{"compound": "dicobalt hexacarbonyl tert-butylacetylene adsorbed on fluorinated monoclinic HfO2(-111), with 18.3 F per nm²", "system": "coverage 0.76 per nm², intact", "method": "r2SCAN+rVV10", "remark": "the surface is metastable, as it has a lower form; a bond of the surface opens", "shortest bond from adsorbate O to surface Hf [Å]": 2.42, "largest change in Co-C bond length on adsorption [Å]": -0.059, "largest change in C-O bond length on adsorption [Å]": 0.025}